Simulation summary

- Ca2SbCl [P3m1]: GGA-PBE (remark: without LO-TO splitting) highest zone-center phonon 231 cm-1